First-principles data

| compound | space group | case | theory | remark | result |
|---|---|---|---|---|---|
| bare Cu(111) | - | trichloro(cyclopentadienyl)hafnium adsorbed on a full inhibitor layer of butanethiol (bound by BuSH → C4H9S* + ½ H2; 6.1 per nm²), 1.48 nm² cell | optB88-vdW//r2SCAN+rVV10 | not checked against measurements | energy of molecular adsorption, with negative values meaning bound -0.53 eV |
| amorphous Ni60Nb40 with one Ni atom replaced by Ir | - | mean value over the sites sampled | RPBE on r2SCAN geometries | not checked against measurements; a learned potential made the glass; only 2 sites gave a value; sites were chosen for an easy hop of the host's atom | binding energy of the solute–V_Ni pair at neighbouring sites (positive = bound) 0.14 eV; migration barrier into a neighboring Ni vacancy 0.36 eV |
| SiH3(NiPr2) adsorbed on Ir(111), with a quarter layer of O in fcc hollows (2×2) | - | coverage 0.98 per nm², intact | vdW-DF2 | not checked against measurements; at best metastable, as a reacted form is lower in r2SCAN+rVV10 | adsorption energy, defined as E(adsorbate/surface) − E(surface) − E(free adsorbate) -0.68 eV |
| amorphous InGaZnO4 (a-InGaZnO4) | - | O atom (bonded to 2 In and 1 Ga; 3.63 Å from the defect) at an O vacancy holding one H (charge +1; as H on metal; the missing O was bonded to 2 In and 2 Zn; nearest metals Zn at 1.9 Å, In at 2.0 Å, In at 2.4 Å, Zn at 2.5 Å and Zn at 3.8 Å) | r²SCAN | such values missed their lab check; a learned potential made the glass | ¹⁷O quadrupole coupling constant (C_Q) 4.20 MHz; asymmetry ηQ of the quadrupole coupling tensor 0.61 |
| isolated H⁰–Cd⁰ atom pair | - | lowest electronic state found, relative to the separated-atom limit | scalar-relativistic CCSD(T) | not checked against measurements | pair potential V(r) at r = 0.25 Å 633.3 eV; pair potential V(r) at r = 0.3 Å 431.8 eV; pair potential V(r) at r = 0.35 Å 300.5 eV; pair potential V(r) at r = 0.4 Å 212.2 eV; pair potential V(r) at r = 0.45 Å 152.1 eV; pair potential V(r) at r = 0.5 Å 110.8 eV |
| (110)-stacked superlattice of perovskite-structured SrTiO3 and BaTiO3 | - | 1 and 1 cation planes in turn, stress-free, space group Pm, pseudocubic axes a ≤ b, single domain at 0 K and fixed strain | r2SCAN+rVV10 with PBEsol's Born charges and ε∞ | this method missed its lab check; the cell is polar, so this may be a frozen ferroelectric's response; omits the quantum motion that keeps real SrTiO3 non-polar | smallest eigenvalue of the static dielectric tensor 54.5; second-largest eigenvalue of the total (electronic + ionic) dielectric tensor 103; largest eigenvalue of the static dielectric tensor 318 |
| amorphous SiBCN with 8 at.% H (Si28B24N54C8H10 model) | - | reaction B-C + H2 → B-H + H-C of one molecule with one B-C bond, at one representative 1.57 Å B–C bond, attacked B coordinated by 2 N and 1 C, leaving C by 2 B and 2 Si at 108°, 113° and 114° to that bond | rev-vdW-DF2 on r2SCAN+rVV10 geometries | not checked against measurements; the glass is a bond-switching model; this glass's gap and easiest reactions may be those of defects | pre-reactive complex energy relative to the separated reactants (free molecule and empty glass) 0.41 eV |
| gas-phase dipolar dissociation e⁻ + BiF → Bi⁺ + F⁻ + e⁻ | - | - | PBE0-D3(BJ)//ωB97X-D3(BJ) | not checked against measurements; an atom's spin-orbit lowering may be too small | 0 K thermochemical threshold energy 8.00 eV |
| Au | Fm-3m | substitutional Re on the Au site at the (111) intrinsic stacking fault | r²SCAN | - | local magnetic moment on Re in the site adjacent to the fault plane 2.24 μ_B; magnetic moment of Re far from the fault 2.06 μ_B |
| (0001) face of beta-Si3N4 carrying 6.0 NH2 and 6.0 NH groups per square nanometer | - | etch step (*N)2(*NH)SiF + H2O(g) → (*N)2SiF(OH)···*NH2 (H2O adding across the Si-N back bond (to *NH); biaxially strained by -4%), lateral cell size: 1.38 nm² | transition-state theory on HSE06-D3(BJ)//r2SCAN+rVV10 | r2SCAN+rVV10 missed its lab check on barriers | log₁₀[r(1 Torr, 25 °C)/s⁻¹] for reaction from the gas phase (r per free site) -24.1; log₁₀[r(1 Torr, 250 °C)/s⁻¹] for reaction from the gas phase (r per free site) -13.1; log₁₀[r(1 Torr, 600 °C)/s⁻¹] for reaction from the gas phase (r per free site) -7.2; log10(k/s⁻¹) for barrier crossing from the adsorbed state at 25 °C -20.7; log10(k/s⁻¹) for barrier crossing from the adsorbed state at 250 °C -7.1; log10(k/s⁻¹) for barrier crossing from the adsorbed state at 600 °C 0.1 |
| clean Si(100)-p(2×2) buckled-dimer surface after addition of 3.4 HCl per nm² | - | recoil ejection of Cl from the surface, Cl knocked outward at 0° to the surface normal, no atom higher, 1 Cl-Si bond to the substrate, 1.18 nm² supercell at 0 K | r2SCAN molecular dynamics | this method missed its lab check on differences between elements' cohesive energies; from the kinematics of one elastic head-on hit from behind, so not a sputtering threshold | E_min for He ions to deliver the threshold recoil 13.6 eV; E_min for Ne ions to deliver the threshold recoil 5.38 eV; E_min for Ar ions to deliver the threshold recoil 4.99 eV; E_min for Kr ions to deliver the threshold recoil 5.95 eV; E_min for Xe ions to deliver the threshold recoil 7.43 eV; critical electron-beam energy for recoil ejection 74.9 keV |
| amorphous MgAl2O4 | - | reaction Mg-O + H2O → Mg-OH + H-O of one molecule with one Mg-O bond, at one 2.08 Å bond picked as typical, with the attacked Mg bonded to 5 O, and the leaving O to 1 Al and 3 Mg at angles of 89°, 109° and 128° to the bond, at the transition state | r2SCAN+rVV10 | a learned potential made the glass; other bonds change too | imaginary-mode wavenumber with the rest of the host held rigid 120 1/cm; distance of the departing oxygen atom from the attacked magnesium atom 3.01 Å; d(Mg–O) between the attacked atom and the O from the molecule 2.05 Å; distance d(O–H) between the molecule's O and the H being transferred 1.23 Å; O(leaving)–H(transferred) distance 1.18 Å |
| fifth intermediate in the aqueous cleavage of the Si-N bond of Si(NH2)3-N(SiH3)2 (a cluster model of silicon nitride) by H3PO4 with H3O⁺ | - | 3 further explicit waters, etchant at 1 mol/L, its parts already together, associative path; at this point: adduct | ωB97M-V/SMD//B3LYP-D4 | - | Wiberg bond index (WBI) for the Si-N bond to the departing group 0.46; partial charge on the central Si from IAO population analysis 1.72 e; IAO partial charge of the leaving nitrogen atom -1.09 e |
| amorphous indium gallium oxide with an atomic In:Ga ratio of 1:2 | - | interstitial H (charge 0; as H on metal; nearest metals Ga at 2.1 Å, Ga at 2.5 Å, In at 2.5 Å, Ga at 2.6 Å and Ga at 3.1 Å) | r²SCAN | not checked against measurements; a learned potential made the glass; this form is never the stable one in HSE06 | standard deviation of the full EPR spectrum due to In, Ga and H hyperfine splittings 25.6 mT; standard deviation of the full EPR spectrum due to In, Ga and H hyperfine splittings excluding the largest-contributing nucleus 12.7 mT; normalized participation ratio of the spin density (~180-atom cell) 0.021 |
| polar orthorhombic (Pca21) Hf0.5Zr0.5O2 with Co on 3.12% of the cation sites and compensating vacancies on 1.56% of the O sites | - | stress-free, one quasi-random Zr16Hf15CoO63 cell | r2SCAN+rVV10 | not checked against measurements | a-axis lattice constant 5.242 Å; lattice parameter b 5.037 Å; cell length c 5.074 Å |
| gaseous W(CO)(NO) | - | name: carbonyl(nitrosyl)tungsten | binary-encounter-Bethe (BEB) theory on Hartree-Fock orbitals with an ωB97M-V threshold | not checked against measurements; Hartree-Fock's electronic state may differ from DFT's | total ionization cross section at an incident electron energy of 8 eV 0.0694 Å²; total ionization cross section at an incident electron energy of 10 eV 0.394 Å²; total ionization cross section at an incident electron energy of 12 eV 1.17 Å²; total ionization cross section at an incident electron energy of 15 eV 2.32 Å²; total ionization cross section at an incident electron energy of 20 eV 4.29 Å²; total ionization cross section at an incident electron energy of 30 eV 7.41 Å² |
| the gas-phase insertion HfCl4 + SiCl2 → Hf(SiCl3)Cl3 | - | - | collision-limit rate theory on ωB97M-V//ωB97X-D3(BJ) | this method missed its lab check on rates; no saddle was found, and the real rate may be far lower; may be far slower at low pressure; the bond is only partly broken in the product | upper bound on log10(reaction probability per collision) at 100 °C (high-pressure limit) -0.8; upper bound on log10(reaction probability per collision) at 200 °C (high-pressure limit) -1.6; upper bound on log10(reaction probability per collision) at 300 °C (high-pressure limit) -2.2; upper bound on log10(reaction probability per collision) at 400 °C (high-pressure limit) -2.5 |
| polar orthorhombic (Pca21) ZrO2 with Sn on 3.12% of the cation sites and uncompensated vacancies on 3.12% of the O sites | - | stress-free, one quasi-random Zr31SnO62 cell, single domain, axis 1 the long one and 3 along the polarization as counted from fluorite | r2SCAN+rVV10 | not checked against measurements | elastic stiffness coefficient c11 (Voigt notation) 343 GPa; elastic stiffness coefficient c22 (Voigt notation) 352 GPa; elastic stiffness coefficient c33 (Voigt notation) 344 GPa; elastic stiffness coefficient c23 (Voigt notation) 114 GPa; elastic stiffness coefficient c13 (Voigt notation) 99 GPa; elastic stiffness coefficient c12 (Voigt notation) 131 GPa |
| hydroxylated bixbyite Y2O3(111) (3.1 bridging OH per nm²) with adsorbed W(CO)6 | - | 0.52 intact molecules per nm² | r2SCAN+rVV10 | - | E_def(surface) 1.22 eV; ΔE_def of the adsorbate 1.88 eV; interaction energy of the deformed adsorbate and surface -4.73 eV; nonlocal correlation contribution to the adsorption energy (dispersion) -0.52 eV |
| dissociation of CH3Br* into CH3* and Br* on Si-terminated hexagonal MoSi2(10-11) | - | - | harmonic transition-state theory on rev-vdW-DF2 | this method missed its lab check on barriers | log10(kf/s⁻¹) at 200 °C 3.9; log10(kf/s⁻¹) at 300 °C 5.3; log10(kf/s⁻¹) at 400 °C 6.2; reactive sticking coefficient at 300 °C (log10) -6.0 |
| O2Si | P3121 | α-quartz structure, (01-11)[2-1-10] shear, all other stress components relaxed | GGA-PBEsol | the indices depend on the axes' setting, which may be turned 180° about c from the usual one | τ_true at shear strain γ = 21% 8.52 GPa; τ_true at shear strain γ = 24.5% 10.2 GPa; τ_true at shear strain γ = 28% 11.2 GPa; τ_true at shear strain γ = 29.8% 11.1 GPa; τ_true at shear strain γ = 31.5% 10.7 GPa |
| electron-attachment-induced cleavage of vapor-phase ZrCl2Br into neutral ZrCl2 and the atomic bromine anion | - | - | r2SCAN-D4//ωB97X-D3(BJ) | not checked against measurements | 0 K thermochemical threshold energy 1.32 eV |
| HfO2, polar orthorhombic Pca21 structure, O sublattice 1.56% vacant with no charge compensation | - | (001) film at -2% biaxial strain, Hf32O63 cell, uniform polarization reversal with oxygen crossing the cation planes, through Pbcm | DFT-LDA | not checked against measurements | activation barrier for ferroelectric switching 134.7 meV per formula unit; end-point energy difference of the switching path (final minus initial) at fixed dopant arrangement 0.1 meV per formula unit; half of the polarisation reversal 2P_s along the c-axis 66.6 μC/cm2 |
| gaseous SiH3I | - | name: iodosilane | B2GP-PLYP-D3(BJ)//ωB97X-D3(BJ) | not checked against measurements | adiabatic electron affinity 0.28 eV; vertical detachment energy (VDE) of the anion 1.92 eV |
| non-crystalline Si2N2O | - | one He atom, lowest-energy solute site in one amorphous cell, centred 2.48 Å from the nearest atom of the solute-free host, minimum solute–host separation r(He–O) = 2.50 Å | r2SCAN+rVV10 | not checked against measurements; a learned potential made the glass | solution energy (relative to the free gas, negative if bound) 0.08 eV; zero-point energy correction to the solution energy 0.04 eV |
| alpha-Al2O3 | R-3c | Si incorporated on the Al sublattice, q = +1, defect density 1×10²⁰ cm⁻³, without phonon-carrier scattering | PBEsol (partly with r2SCAN force constants) + T-matrix and Boltzmann transport | the same calculation in r2SCAN missed its lab check on dopants that give free carriers; the defect's scattering is probably a little low | lattice thermal conductivity perpendicular to the c axis at 300 K 34.9 W m-1 K-1; lattice contribution to the thermal conductivity in the c direction at 300 K 35.7 W m-1 K-1 |
| oxygen vacancy (V_O) close to the interface between amorphous HfO2 and amorphous Al2O3 | - | 1.9 Å into the amorphous Al2O3 from interface 1, total charge 0, reaction: the O vacancy + H2 → 2 H on its cations | r2SCAN + transition-state theory with a kT/h prefactor | one path at one site in one model; not checked against measurements | log10(k_forward [s⁻¹]), ZPE included, at 125 °C 3.7; log10(k_forward [s⁻¹]), ZPE included, at 400 °C 7.7; log10 of the reverse-reaction rate per second with zero-point vibrational energy correction, 125 °C -11.8; log10 of the reverse-reaction rate per second with zero-point vibrational energy correction, 400 °C -1.5 |
| monoclinic HfO2 | P21/c | Rh incorporated on the Hf sublattice, M_tot = 1 μ_B at q = 0, M_tot = 0 μ_B at q = -1 | HISS | the host also self-traps holes; such values missed their lab check | vertical transition energy for radiative hole capture, initial charge state -1 1.28 eV; vertical photoionization energy for hole emission from charge state 0 3.02 eV |
| freestanding (111)-oriented Hf0.5Zr0.5O2 thin film 8 cation layers thick, cut from the ferroelectric orthorhombic Pca2_1 phase | - | c as the polar axis, Hf layers alternating with Zr layers, each surface carrying 4 adsorbed H2O per 45 Å² | r2SCAN+rVV10 | not checked against measurements | mean nearest-neighbor cation–anion distance in cation layer 7 from the polarization's positive face 2.132 Å; mean nearest-neighbor cation–anion distance in cation layer 8 from the polarization's positive face 2.137 Å |
| freestanding (110)-oriented rutile TiO2 (P42/mnm) film 8 cation layers thick | - | clean surface | r2SCAN+rVV10 | not checked against measurements | surface energy σ (mean of both faces) 0.89 J m-2; absolute value of the vacuum-level discontinuity across the film 0.00 eV |
| dissociative electron attachment to gas-phase HfFCl2 yielding HfCl2⁻ + F | - | - | ωB97M-V//ωB97X-D3(BJ) | not checked against measurements | 0 K thermochemical threshold energy 5.39 eV |
| polar orthorhombic (Pca21) Hf0.5Zr0.5O2 with Ge on 6.25% of the cation sites | - | (001) film at 0% biaxial strain, one quasi-random Hf15Zr15Ge2O64 cell, uniform polarization reversal with the polar and spacer layers swapping roles | GGA-PBEsol | not checked against measurements | activation barrier for ferroelectric switching 32.0 meV per formula unit; end-point energy difference of the switching path (final minus initial) at fixed dopant arrangement -0.2 meV per formula unit; half of the polarisation reversal 2P_s along the c-axis 45.4 μC/cm2 |